Zn4TeSSe2 (Cm) / PBEsol0 / theoretical bandgap energy: 2.46 eV
SnPtS4 (P2/m), isolated sheet, 1-layer slab / LDA / ionization energy: 6.18 eV
Ba2ZrTiO6 (P4mm) / PBEsol / orientationally averaged electronic relative permittivity εr,∞: 5.361 / zero-frequency electronic refractive index (directional average): 2.315 / optical birefringence (extraordinary minus ordinary): -0.091
LiPd2AsO4 (P4/nmm) / PBEsol / theoretical bandgap energy: 0.52 eV
RhAl, (110) surface slab, film thickness ~8 Å / r2SCAN / mean density of states in a window of roughly ±0.2 eV centred on EF: 0.397 states/eV per atom
WMoS3Se (P3m1), Nb substituting for Mo, 1 in 4 / PBE+D3(BJ) / energy of substitution: -0.36 eV
LiSb (P4/mmm), neutral H interstitial, 32-atom cell, Li-rich / TPSS (remark: doubtful: it includes the strain energy of another functional's geometry) / E_form: 0.93 eV
ScGe2SbS5 (P3m1), isolated sheet, 2 layers thick / r²SCAN+rVV10 (remark: doubtful) / workfunction: 6.55 eV
α-MgPd3, neutral Vac(Pd) defect (site 2 of 3), Pd-rich environment, 32 atoms per supercell / MACE-MPA-0 (machine-learned potential) / E_form: 1.27 eV
Cs3CoF6 (Fm-3m), (110)-oriented surface, film thickness 10.2 Å / PBE (remark: not the ground state; doubtful: the run may have ended in a false, metastable or unconverged electronic or spin state) / workfunction: 4.45 eV
GeSb2Se2Te2 (R3m), isolated sheet, 1-layer slab / HSE06 (remark: doubtful: the step to a band edge, which was taken from another method's bands, may not hold here) / theoretical minimum direct band gap: 0.446 eV
lacunar spinel Mo4GaS8 (F-43m), (001)-oriented surface, film thickness 9.7 Å / AM05 / mean density of states in a window of roughly ±0.2 eV centred on EF: 0.457 states/eV per atom / largest single-site spin moment (m_max): 0.000 μ_B